DFT results

demicheleite-(Cl) (BiSCl), S-site Sb (SbS), 25% Sb doping by DFT (LDA) -> theoretical largest spacing between adjacent energy levels near the Fermi level 0.683 eV, theoretical E_LUMO − E_HOMO 0.000 eV; vs observed: undoped BiSCl (SbSI type, Pnma): band gap = 1.89 eV
ScPtAgZn [F-43m], (110) surface, 6.8 Å film by DFT-PBEsol -> surface energy 1.3 J/m2
thallium lead bromide TlPbBr3 [Cmcm] by DFT-PBEsol -> directionally averaged hole effective mass (harmonic mean) 0.651 m0, modulus of rigidity (Hill average) 6.36 GPa, VRH Young's modulus 17.46 GPa, VRH Poisson's ratio 0.371, speed of sound (longitudinal, polycrystalline) 2.196 km/s
PH4I [P4/nmm], P-site Sn (SnP), 1 out of 8 by r²SCAN+D3(BJ) -> lattice parameter along the a axis 6.306 Å, lattice parameter c 4.689 Å, ⟨d⟩ from the doped site to its 4 NNs 1.722 Å, per-atom volume change ΔV/V_0 2.970 %
CsBr3 [Pnma], (001) surface, 14.3 Å film by HISS -> theoretical electronic band gap 4.1 eV
intermetallic CsNaLi4Bi2 [P3m1] by PET-MAD-S 1.6+D3(BJ) (machine-learned potential) -> volume 30 Å³ per atom
intermetallic TaPd2Zn [P4/mmm] by DFT (LDA) (remark: doubtful: it includes the strain energy of another functional's geometry) -> heat of formation -0.5 eV per atom
2H-CuAlO2 [P63/mmc], Bi substituting for Al, 1 in 8 by DFT-r2SCAN -> theoretical largest spacing between adjacent energy levels near the Fermi level 1.564 eV, theoretical E_LUMO − E_HOMO 1.564 eV
(11-20)-oriented intermetallic CoNiCu4 surface [P3m1], 6.2 Å thin film by AM05 -> WF 4.1 eV
CdSbO2F [P21/m] by DFT (LDA) (remark: doubtful) -> effective mass of electrons 0.81 m0
cubic perovskite SrSiO3, Sr-site Ce (CeSr), 1 out of 8 by DFT-PBEsol -> lattice parameter along the a axis 3.680 Å, ⟨d⟩ from the doped site to its 12 NNs 2.578 Å, per-atom volume change ΔV/V_0 2.291 %
potassium iridium fluoride KIrF6, (11-20)-oriented film, slab thickness of about 8 Å, surface indexed in the ordered cell by DFT-PBEsol -> WF 7.0 eV